{"compound": "rhombohedral ZnHg3STe3", "space_group": "R3m", "method": "HSE06", "electron effective mass [m0]": 0.05}
{"compound": "MgLa2SiO6", "space_group": "R-3", "method": "PBEsol", "electron effective mass [m0]": 0.96}
{"compound": "monoclinic magnesium beryllium manganese telluride (MgBeMn2Te4)", "space_group": "Cm", "system": "+3% [010] uniaxial strain", "method": "PBEsol", "electron effective mass [m0]": 2.88}
{"compound": "tetragonal TiHfN2O", "space_group": "I4mm", "method": "r2SCAN", "remark": "doubtful", "electron effective mass [m0]": 0.37}
{"compound": "orthorhombic C2H6Cl5TaSe", "space_group": "Cmc2_1", "method": "HSE06+D3(BJ)", "remark": "doubtful", "electron effective mass [m0]": 4.67}
{"compound": "La2OS2", "space_group": "P4/nmm", "method": "r2SCAN", "electron effective mass [m0]": 0.46}
{"compound": "C6H18SSi2", "space_group": "C2/c", "system": "at 8 GPa", "method": "r2SCAN+rVV10", "electron effective mass [m0]": 0.57}
{"compound": "trigonal lithium calcium lutetium fluoride (LiCaLuF6)", "space_group": "P3", "method": "PBEsol", "remark": "doubtful: the differences between the cells may be largely numerical noise or rounding", "electron effective mass [m0]": 0.55}
{"compound": "orthorhombic Cl", "space_group": "Cmce", "system": "pressurized to 6 GPa", "method": "rev-vdW-DF2", "electron effective mass [m0]": 5.41}
{"compound": "tetragonal zinc tin selenide (Zn2SnSe4)", "space_group": "I-4", "method": "mBJ", "electron effective mass [m0]": 0.23}
{"compound": "orthorhombic barium gallium selenide (BaGa2Se4)", "space_group": "Cccm", "system": "under biaxial strain of +2.25% in the (010) plane, other dimensions fixed", "method": "LDA", "electron effective mass [m0]": 0.41}
{"compound": "tetragonal HgCuNaSiS4", "space_group": "I-4", "method": "mBEEF", "electron effective mass [m0]": 0.25}
{"compound": "KTaI6", "space_group": "C2/m", "method": "LDA", "electron effective mass [m0]": 0.76}
{"compound": "monoclinic cesium cadmium indium phosphide (CsCdInP2)", "space_group": "C2/m", "method": "WC", "electron effective mass [m0]": 0.15}
{"compound": "monoclinic Bi2Te3O10", "space_group": "C2/c", "system": "biaxial ε∥ = -0.75%, (001) plane", "method": "PBEsol", "electron effective mass [m0]": 2.72}
{"compound": "orthorhombic C8O4S2", "space_group": "Pca2_1", "method": "HSE06+D3(BJ)", "electron effective mass [m0]": 3.53}
{"compound": "orthorhombic barium manganese sulfide (Ba2MnS3)", "space_group": "Pnma", "system": "at the lattice parameters of Ba2ZnS3", "method": "r2SCAN+rVV10", "remark": "doubtful", "electron effective mass [m0]": 1.26}
{"compound": "monoclinic S", "space_group": "P2_1/c", "system": "-3.6% [001] uniaxial strain", "method": "rev-vdW-DF2", "electron effective mass [m0]": 0.76}
{"compound": "tetragonal MgGeO2", "space_group": "I4mm", "method": "r2SCAN+D3(BJ)", "electron effective mass [m0]": 0.50}
{"compound": "monoclinic BeCd3S2Te2", "space_group": "Pm", "system": "under biaxial strain of +1.5% in the (001) plane, other dimensions fixed", "method": "r2SCAN", "electron effective mass [m0]": 0.16}
{"compound": "C9H4Cl3IO", "space_group": "P-1", "method": "HSE06+D3(BJ)", "electron effective mass [m0]": 2.39}
{"compound": "tetragonal Sr2TeSe2", "space_group": "I4/mmm", "system": "pressurized to 2 GPa", "method": "PBEsol", "electron effective mass [m0]": 0.30}
{"compound": "hexagonal RhBa3C3N3", "space_group": "P6_3/m", "system": "-0.8% [11-20] uniaxial strain", "method": "r2SCAN", "electron effective mass [m0]": 0.72}
{"compound": "Bi3NbO7", "space_group": "C2221", "method": "PBEsol", "electron effective mass [m0]": 0.60}